Q: What does DFT (PBE) give for GaBP2 (R3m, no. 160) (-0.8% (0001) biaxial strain)?
A: The average electron effective mass is 0.32 m0.

Q: What does optB88-vdW give for Sr2HfZrO6 (Pmm2) (at 9 GPa) (remark: doubtful)?
A: The computed band gap is 3.50 eV.

Task: estimate the DFT (PBE) result for HfMo5CN5 (P3m1, no. 156) (-2.25% (0001) biaxial strain).
Answer: density of electronic states g(E) within roughly 0.4 eV on either side of the Fermi level 0.401 states/eV per atom, energy difference ΔE with respect to the unstrained lattice 21.89 meV/atom and average in-plane normal stress (+ tensile, − compressive) -15.33 GPa

Task: estimate the SevenNet-l3i5 (machine-learned potential) result for K8LiAlP4 (C2/m, no. 12).
Answer: V/N 37.1 Å^3/atom

Q: What does HSEsol give for a 2D slab of chromium oxybromide (CrOBr) (ε_biax = +3% in plane) (remark: doubtful: the step to a band edge, which was taken from another method's bands, may not hold here)?
A: The computed band gap is 2.81 eV.

Task: estimate the DFT (r2SCAN) result for ordered CdS0.8Se0.2 (Cm, no. 8) (+3% (010) biaxial strain).
Answer: largest Se–ligand distance in the first coordination shell 2.687 Å and out-of-plane strain ε_⊥ for the (010) orientation -2.852 %

Task: estimate the DFT (PBE) result for MgLiSn (F-43m, no. 216) (+3% [111] uniaxial strain, lateral dimensions fixed).
Answer: computed band gap 0.00 eV

Task: estimate the DFT (PBEsol) result for SrMgS2 (R-3m, no. 166).
Answer: direction-averaged hole mass m_h (harmonic mean) 0.460 m0

Task: estimate the SevenNet-0 (machine-learned potential) result for Sb2Hf2O7 (Fd-3m) (remark: without LO-TO splitting).
Answer: ω_max(Γ) 765 cm-1

Q: What does DFT (PBE) give for WMoGeSi3 (Amm2)?
A: The V/N is 14.1 Å^3/atom.

Q: What does DFT (PBE) give for Si5C3 (P-43m) (-3% biaxial strain in the (001) plane)?
A: The frequency of the lowest Γ-point optical mode (negative values denote imaginary frequencies) is 238.3 cm-1.

Task: estimate the DFT (r2SCAN) result for InScO3 (P63/mmc, no. 194) (at the lattice parameters of InGaO3).
Answer: computed band gap 3.63 eV